Computed values

Crystal; Space group; Theory; Refractive index extrapolated to infinite wavelength; Optical dielectric constant; n at 589 nm; Long-wavelength birefringence; Birefringence Δn at 589 nm; Abbe value
CdMgS2; R3m; r2SCAN shifted to the HSE06 gap; 2.12; 4.50; 2.21; 0.007; 0.002; 15
UBaO4; Pbcm; r2SCAN shifted to the HSE06 gap+SOC; 1.97; 3.90; 2.02; 0.052; 0.039; 26